Computed values

HSE06 gives Li₂Al₂SeSCl₄ in P1 a theoretical least direct gap of 5.28 eV.